Simulation summary

When the (001) surface plane of Sn₂TlBr₅ in I4/mcm, No. 140 (terminated by half a plane of Tl, with 2 Br beneath) is calculated with r²SCAN+rVV10, the surface energy σ is 0.22 J/m2. When the (10-12) surface plane of Ca₂BaTe₃ in P-3m1, No. 164 (Te-terminated, with BaCa₂Te beneath, from the bulk band edges) is calculated with r²SCAN+rVV10, the IP is 4.62 eV. When a Ga-site vacancy (V_Ga) in GaBiTeO₆ in P312, No. 149 is calculated with r²SCAN with HSE06 band edges (remark: further charges may be stable), the donor level (0/+1) above Ev is 0.21 eV, the donor level (0/+1) below Ec is 3.37 eV, the transition level (−2/0) above Ev is 0.58 eV, the transition level (−2/0) below Ec is 3.00 eV, the triple acceptor level (−3/−2) above Ev is 0.60 eV and the triple acceptor level (−3/−2) below Ec is 2.98 eV. When the (100) surface plane of Ru₂Sr₂Ge₂N in C2/m, No. 12 (N-terminated, with Sr beneath and, on the other side, Sr-terminated, with RuGe beneath) is calculated with r²SCAN, the surface energy γ̄ (mean of top and bottom surfaces) is 1.20 J/m2 and the half the trace of the mean surface stress tensor (tensile positive) is 0.4 N/m.